DFT results

Within PBE+U, Ni7O8 (space group P4/mmm) is found to have a volume per atom of 10.0 Å³/atom.